Simulation summary

Task: estimate the rev-vdW-DF2 result for single C adatom on a freestanding 1T-HfS2 monolayer (remark: the same atoms are lower as another defect; not checked against measurements).
Answer: binding energy of the free neutral atom to the sheet (positive if bound) 3.67 eV

Q: What does rev-vdW-DF2 give for free-standing 1T-HfSe2 monolayer with an Hf interstitial inside the layer (remark: depends on the cell's size; the same atoms are lower as another defect; not checked against measurements)?
A: The binding energy of the free neutral atom to the sheet (positive if bound) is 4.84 eV.